r2SCAN + Boltzmann transport with a constant mean free path predicts that Heusler CuAuZn2 (Fm-3m) (r2SCAN structure) (remark: not checked against measurements; the lattice has imaginary phonons at 295 K in one or more functionals) has a transverse Lorentz-force magnetoresistance Δρ/ρ (mean over three axes, B × MFP = 100 T nm) of 0.50 %, a transverse Lorentz-force magnetoresistance Δρ/ρ (mean over three axes, B × MFP = 1000 T nm) of 18 %, an orbital magnetoresistance with field parallel to current (average of three axes, B times mean free path = 100 T nm) of 0.22 % and an orbital magnetoresistance with field parallel to current (average of three axes, B times mean free path = 1000 T nm) of 8.6 %.